Calculated properties

formula, symmetry, system, theory, remark, result
wurtzite GaN, P63mc, "Ag on Ga's site, charge -2", HSE06, -, nearest-neighbor Ag–N distance 2.21 Å; radial force constant of the shortest Ag–N pair 4.9 eV/Å²; 2nd to 4th shortest Ag–N interatomic distance 2.24 Å; bond-stretching force constant between silver and each of its 2nd to 4th closest nitrogen atoms 4.8 eV/Å²
antiparallel bilayer PtSe2 sliding from AbC AcB to AbC BaC stacking, -, "at -4% biaxial strain, sites lettered from the bottom, anions in capitals", rev-vdW-DF2, not checked against measurements; sensitive to the choice of valence shells, shear DW energy (FK model) 0.780 eV/nm; tensile-type domain boundary energy (Frenkel-Kontorova) 1.359 eV/nm; width of a tensile domain wall in the Frenkel–Kontorova model 4.99 nm
amorphous In-Zn oxide (In:Zn = 1:1), -, "O atom (bonded to 1 In and 3 Zn at 1.93 to 2.24 Å), defect-free, quenched sample 2", LAK on r²SCAN geometries, such values missed their lab check; a learned potential made the glass, nuclear quadrupole coupling constant C_Q of ¹⁷O 1.43 MHz
Si3N4 capped with SiO2, -, mean line of the regular Si atoms inside the amorphous SiO2 in a stack, PBEsol ΔSCF on HSE06 geometries, one small model of the interface; the frozen core made Si's shifts 12% too large in test molecules; includes this model's interface dipole, Si 2p core-level shift with respect to the mean binding energy in the a-Si3N4 interior 1.51 eV
gas-phase DEA reaction GeH(GeH3) + e⁻ → Ge(GeH3) + H⁻, -, -, ωB97M-V//ωB97X-D3(BJ), not checked against measurements, thermochemical threshold at 0 K 2.11 eV
"Si0.5Ge0.5(100)-(2×1), with one H on each dimer atom", -, "reaction Si-H* + PCl3 → Si-Cl* + PHCl2, 1.22 nm² cell, gas at 10 Pa", transition-state theory on HSE06-D3(BJ)//r²SCAN+rVV10, r2SCAN+rVV10 missed its lab check on sticking probabilities; one random arrangement of the alloy; the saddle covers only part of the step; with estimated vibrations, "log10 of net reaction events per site per second at 150 °C, disregarding competing reactions -11.1; log10 of net reaction events per site per second at 250 °C, disregarding competing reactions -9.0; log10 of net reaction events per site per second at 350 °C, disregarding competing reactions -7.5; log10 of net reaction events per site per second at 450 °C, disregarding competing reactions -6.4"
the reaction HCl* → Cl* + H* on Si-terminated CoSi2(111) precovered with 5.4 SiCl per nm², -, 1.12 nm² cell, RPBE//rev-vdW-DF2, "the reactant is unbound in this method, so this means little", energy barrier for the surface reaction from the adsorbed initial state 0.37 eV
the reaction Al(CH3CH(CH2)CH3)(Me-amd)* → Al(Me-amd)* + CH3CH(CH2)CH3* on Al-terminated RuAl(100), -, "Me-amd: N,N'-dimethylacetamidinate", harmonic transition-state theory on RPBE//rev-vdW-DF2, "the barrier may be far too high, as the path may not begin at the reactant's lowest pose", "log10 of the forward rate constant in s⁻¹ at 200 °C 0.7; log10 of the forward rate constant in s⁻¹ at 300 °C 3.1; log10 of the forward rate constant in s⁻¹ at 400 °C 4.7; log₁₀(k_−1/s⁻¹), reverse step, per site with θ = 1 for each reacting adsorbate, T = 300 °C 5.6"
SiF-covered Mo(111), -, 1.2 nm² cell, optB88-vdW//rev-vdW-DF2, -, "average formation energy ΔE_form per adsorbed species at 0.8 adsorbates/nm², with gaseous HF, SiH4 and H2 as references -2.78 eV; average formation energy ΔE_form per adsorbed species at 2.5 adsorbates/nm², with gaseous HF, SiH4 and H2 as references -2.79 eV; average formation energy ΔE_form per adsorbed species at 5.8 adsorbates/nm², with gaseous HF, SiH4 and H2 as references -2.80 eV; average formation energy ΔE_form per adsorbed species at 8.3 adsorbates/nm², with gaseous HF, SiH4 and H2 as references -2.68 eV; average formation energy ΔE_form per adsorbed species at 10.0 adsorbates/nm², with gaseous HF, SiH4 and H2 as references -2.53 eV; average formation energy ΔE_form per adsorbed species at 11.6 adsorbates/nm², with gaseous HF, SiH4 and H2 as references -2.37 eV"
amorphous HfO2 with 6.7 OH/nm², -, "(benzene)(1,3-cyclohexadiene)ruthenium adsorbed, 1.19 nm² cell", r²SCAN+rVV10, one patch of a glass that a learned potential made, shortest distance from the molecule's H to the surface's Hf 2.84 Å; net molecular charge in the adsorbed state (Bader partitioning) 0.00 e
Ru, P63/mmc, "In on Ru's site at the basal ⟨a⟩ edge dislocation, Burgers vector 1/3⟨11-20⟩, line along ⟨1-100⟩, glide plane (0001), one defect per 9.3 Å of line", PBEsol, -, "nearest-neighbor distance of In in the bulk 2.71 Å; q_Löwdin(In), bulk -0.66 e"
gaseous MnI(CO)3, -, name: tricarbonyliodomanganese, ωB97M-V//ωB97X-D3(BJ), "not checked against measurements; probably a little low, as the bonds to iodine come out too short", anion vertical detachment energy 2.35 eV
beta-Si3N4, -, "pair made of a Ti-for-Si substitution and interstitial H (Ti_Si–H_i), charge +1, atom: Ti with 4 N at 1.85 to 2.00 Å and 1 H at 2.27 Å, part of the defect", r2SCAN, -, ground-state q_Bader(Ti) 2.03 e
gas-phase reaction CH3CH2OH + cyclo[NHSiH2NHSiH2] → CH3CH2OSiH2NHSiH2NH2, -, second reactant: a molecular model of a silazane ring of two Si; surface modeled: silicon nitride, PBE0-D3(BJ)//ωB97X-D3(BJ), not checked against measurements; a structure keeps a stray imaginary mode, enthalpic barrier at 298 K from infinitely separated reactants along the singlet reaction path 23.5 kJ mol⁻¹
α-quartz SiO2, -, "Si self-interstitial (Si_i), net spin 0 μB at charge +4 and 1 μB at charge +3, in a metastable form at charge +4", HISS, "one charge is never the lowest (negative U); an unsure charge correction; one vibration describes it poorly; such barriers missed their lab check, and real ones can be far lower", classical hole capture barrier at charge +3 from the configuration coordinate diagram 0.20 eV; Marcus barrier for hole capture in charge state +3 0.08 eV
Si, -, "interstitial B (B_i), charge 0, spin 1/2, about Cs symmetry, nucleus: Si with 4 Si at 2.32 to 2.38 Å, 4.58 Å from the atom with the most spin", DD-PBE0 on HSE06 geometries, "this charge is never the stable one; rough, as it's sensitive to the k-mesh; the isotropic part lacks core polarization", isotropic HFCC of ²⁹Si -2.60 MHz; b(²⁹Si) (A∥ = a + 2b) -3.00 MHz
AlAs, -, Ba-for-Al substitution (BaAl), HSE06, not checked against measurements, emission FWHM at 300 K for hole capture in charge state -1 0.29 eV
an O vacancy near the interface of orthorhombic Hf0.5Zr0.5O2(100) on amorphous SiO2, -, "1.8 Å into the amorphous SiO2 from interface 1, total charge 0, reaction: Si-Si + H2 → Si-H + H-Si", r²SCAN+rVV10 + transition-state theory with a kT/h prefactor, one path at one site in one model; the products have a lower arrangement; not checked against measurements, log10(k_rev/s⁻¹) with zero-point energy correction at 125 °C -10.8; log10(k_rev/s⁻¹) with zero-point energy correction at 400 °C -0.9
AlN, P63mc, "ordered alloy formed by replacing 1 out of every 4 Al atoms with Y, wurtzite structure, neutral Al3YN4 cell of symmetry P3m1, Y fills whole (0001) planes, in tension along [0001], other stresses relaxed", r2SCAN, -, lateral strain normal to both the tensile axis and [2-1-10] at 15% elongation -1.9 %; lateral strain normal to both the tensile axis and [2-1-10] at 16.2% elongation -1.9 %; lateral strain normal to both the tensile axis and [2-1-10] at 17.5% elongation -1.6 %
tetragonal Mg2TiIr5B2, P4/mbm, r2SCAN structure, r2SCAN, -, "product of bulk resistivity and electron mean free path for current along a, with constant mean free path 29.9 ×10⁻¹⁶ Ω m²; c-axis ρ₀λ figure of merit in the constant-mean-free-path approximation 13.9 ×10⁻¹⁶ Ω m²; resistivity × mean free path (constant MFP, based on direction-averaged conductivity) 21.6 ×10⁻¹⁶ Ω m²"
monoclinic (P21/c) HfO2 with Ta on 6.25% of the cation sites and N on 3.12% of the anion sites, -, "stress-free, one quasi-random Hf30Ta2O62N2 cell", r²SCAN+rVV10, not checked against measurements, shortest cell edge in the pseudocubic setting 5.085 Å; bpc (apc ≤ bpc ≤ cpc) 5.169 Å; longest cell edge in the pseudocubic setting 5.268 Å
post-reactive complex in the gas-phase abstraction reaction of AlH(CH3)2 with NH2 to give Al(CH3)2 and NH3, -, doublet, r²SCAN-D4//ωB97X-D3(BJ), not checked against measurements, ΔH(298 K) relative to separated reactants -178.8 kJ mol⁻¹
gaseous MoH(CO)4, -, name: tetracarbonylhydridomolybdenum, ωB97M-V//ωB97X-D3(BJ), -, Mo 4d AO contribution to the excess-electron MO (optimized anion) 42 %; O 2p AO contribution to the excess-electron MO (optimized anion) 21 %; C 2p AO contribution to the excess-electron MO (optimized anion) 20 %; H 1s AO contribution to the excess-electron MO (optimized anion) 9 %; Mo 5s AO contribution to the excess-electron MO (optimized anion) 5 %; RMS radius of the excess-electron orbital in the relaxed anion 2.0 Å
polar Pca2₁ phase of Hf0.5Zr0.5O2 with 6.25 cat.% Ce, -, "clamped to the polar phase's (111) plane at -2% biaxial strain, in its own lowest orientation, one quasi-random Hf15Zr15Ce2O64 cell", r2SCAN, not checked against measurements, shortest cell edge in the pseudocubic setting 5.057 Å; bpc (apc ≤ bpc ≤ cpc) 5.075 Å; longest cell edge in the pseudocubic setting 5.233 Å
tetragonal perovskite PbTiO3, -, "S-for-O substitution (SO), on the 1b site with 1 Ti neighbours at a mean 1.76 Å, in the growth that favours it most, with chemical potentials relative to the elements of -0.68 eV for S and -2.04 eV for O", r²SCAN with HSE06 band edges, not checked against measurements, defect formation energy at mid-gap 1.81 eV
the gas-phase dissociative electron attachment e⁻ + BBr3(NCMe) → BBr2(NCMe) + Br⁻, -, NCMe: acetonitrile, B2GP-PLYP-D3(BJ)//ωB97X-D3(BJ), not checked against measurements, thermochemical threshold at 0 K -0.27 eV
oxygen interstitial in the subsurface region of C54-TiSi2(111) (Si-terminated), -, "axes a < b < c, the most weakly bound atom of an adsorbed layer of 10.3 O atoms/nm² (7 per cell), with the others left on the surface, most stable site 2.15 to 4.3 Å deep", r²SCAN+rVV10 on rescaled rev-vdW-DF2 geometries, "the same calculation in rev-vdW-DF2 missed its lab check on pure metals; the clean surface is partly reconstructed; reference state: metastable, as a structure with one of the layer's atoms under the surface lies lower", ΔE relative to on-surface O 2.34 eV
InGaZnO4 in the amorphous phase, -, "Ga atom (bonded to 4 O at 1.85 to 1.86 Å), defect-free, quenched sample 2", r²SCAN with semicore states, such values missed their lab check; a learned potential made the glass, ⁷¹Ga quadrupolar coupling constant C_Q 22.5 MHz
PdH, Fm-3m, -, r²SCAN+rVV10//rev-vdW-DF2, not checked against measurements; counts from a falsely ferromagnetic state of an element; has imaginary modes, "ΔGf(200 °C) from Pd(s) and H2(g, 1 bar), harmonic approximation -0.064 eV per atom; ΔGf(300 °C) from Pd(s) and H2(g, 1 bar), harmonic approximation -0.054 eV per atom; ΔGf(400 °C) from Pd(s) and H2(g, 1 bar), harmonic approximation -0.044 eV per atom"
dissociative ionization of gaseous SiF2(SH) into SiF(SH) + F⁺ + 2 e⁻ by electron impact, -, -, B2GP-PLYP-D3(BJ)//ωB97X-D3(BJ), not checked against measurements, thermochemical threshold at 0 K 22.00 eV
bare copper(100), -, "MoOCl4 adsorbed, 1.01 nm² cell, gas at 10 Pa", transition-state theory on optB88-vdW//r²SCAN+rVV10, not checked against measurements; a structure isn't fully relaxed, "log10 of the equilibrium fractional coverage of the molecular (non-dissociated) precursor state at 250 °C, ignoring its reactions 0.0"
NH3 on monoclinic ZrO2(001) after fluorination to 7.5 bridging F per square nanometre, -, "coverage 0.93 per nm², intact", r²SCAN+rVV10, -, "shortest N-Zr bond length between adsorbate and surface 2.37 Å; length of the shortest N-H···O H-bond, measured from the adsorbate H atom to the acceptor 2.20 Å; largest N-H bond length change upon adsorption 0.008 Å"